First-principles data

Formula, Theory, Remark, Gravimetric density [g/cm3], Young's modulus of elasticity [GPa], Mean cationic coordination number ⟨CN⟩, Mean bond length [Å], E_form [eV/atom]
non-crystalline In₀.₈₇W₀.₁₃Ox, r2SCAN+rVV10, a learned potential made the glass, 7.022, 99.6, 5.66, 2.124, -1.88